First-principles data

C1b NiMnSb by DFT-r2SCAN (remark: without LO-TO splitting) => highest zone-center phonon 231 cm-1
cubic Rh₃LaB in Pm3̄m, cubic, uniaxial strain ε = +1.5% along [001] by MACE-MPA-0 (machine-learned potential) => energy relative to the unstrained cell 2.019 meV/atom, uniaxial stress, positive in tension 2.725 GPa